At the r2SCAN level, S5Sc5Si (C2/m, #12) shows a nearest neighbours (Sc–S) of 2.55 Å and a nearest neighbours (Sc–Si) of 2.62 Å.
According to r2SCAN+rVV10, SnSO4 (P-1) has a nearest neighbours (S–O) of 1.47 Å and a nearest neighbours (Sn–O) of 2.17 Å.
According to r2SCAN, NaS2Sn (R-3m, #166) has a nearest neighbours (Sn–S) of 2.73 Å and a nearest neighbours (Na–S) of 2.89 Å.
At the r2SCAN+rVV10 level, Ba4AgAu (C2/c) shows a nearest neighbours (Ba–Au) of 3.23 Å and a nearest neighbours (Ba–Ag) of 3.28 Å.
According to r2SCAN+rVV10, S4VZr (C2/m, #12) has a nearest neighbours (V–S) of 2.41 Å and a nearest neighbours (Zr–S) of 2.53 Å.
According to r2SCAN+rVV10, AlSbSe4 (C2/m, #12) has a nearest neighbours (Al–Se) of 2.57 Å and a nearest neighbours (Sb–Se) of 2.64 Å.
At the r2SCAN+rVV10 level, RaPb2I6 (C2/m) shows a nearest neighbours (Pb–I) of 3.23 Å and a nearest neighbours (Ra–I) of 3.48 Å.
At the r2SCAN+rVV10 level, BaGaSrZn (R3m, #160) shows a nearest neighbours (Zn–Ga) of 2.59 Å, a nearest neighbours (Sr–Zn) of 3.29 Å and a nearest neighbours (Ba–Ga) of 3.45 Å.
At the r2SCAN+U+rVV10 level, Mn2SnBr6 (C2/m) shows a nearest neighbours (Mn–Br) of 2.69 Å and a nearest neighbours (Sn–Br) of 2.96 Å.
According to r2SCAN+rVV10, CoRhSi2Sr2 (P-4m2, #115) has a nearest neighbours (Co–Si) of 2.31 Å, a nearest neighbours (Rh–Si) of 2.31 Å and a nearest neighbours (Sr–Si) of 3.20 Å.
At the r2SCAN level, BaF10Zr2 (C2/c, #15) shows a nearest neighbours (Zr–F) of 1.97 Å and a nearest neighbours (Ba–F) of 2.69 Å.
According to r2SCAN, β-tantalum oxynitride (P2_1/c, #14) has a nearest neighbours (Ta–O) of 2.01 Å and a nearest neighbours (Ta–N) of 2.05 Å.